Calculated properties

orthorhombic BFO, (110) face, Bi termination above a half layer of O, O and O, from the bulk band edges
functional: r2SCAN+U
electron affinity χ: 3.3 eV

Mg2CdSeS2 in Cmc21, no. 36, (100) face, CdSe termination above MgS, from the bulk band edges
functional: HSE06 hybrid DFT
electron affinity χ: 3.7 eV

Cu2InGaTe4 in I-4, no. 82, (101) face, Te termination above Ga, from the bulk band edges
functional: r2SCAN+rVV10
electron affinity χ: 4.2 eV

strontium fluoroberyllate in P21/c, no. 14, (11-1) face, F (out of 3 F) termination above 2 F (out of 3 F) and Sr, from the bulk band edges
functional: r2SCAN meta-GGA
electron affinity χ: 0.8 eV

Ba2CuWO6 in I4/mmm, no. 139, (112) face, a half layer of O termination above O, from the bulk band edges
functional: HSE06 hybrid DFT
electron affinity χ: 3.4 eV

BaBiBS4 in C2/m, no. 12, (100) face, S termination above Bi, from the bulk band edges
functional: HSE06 hybrid DFT
electron affinity χ: 3.1 eV

bismuth indate in Pnma, no. 62, (100) face, 2 O termination above BiO, from the bulk band edges
functional: HSE06 hybrid DFT
electron affinity χ: 2.9 eV

KCu2H3Se2O10 in C2/m, no. 12, (11-2) face, a half layer of O termination above HO (out of HO2), CuHSeO2 (out of KCuHSe2O2), HO (out of HO2), a half layer of O and Cu, from the bulk band edges
functional: HSE06 hybrid DFT
electron affinity χ: 5.0 eV